{"compound": "luzonite Ga0.75Al0.25As", "system": "Zn_i, an ordered alloy", "method": "DD-RSH-CAM", "Zn–As nearest-neighbour bond length for charge +2 [Å]": 2.49}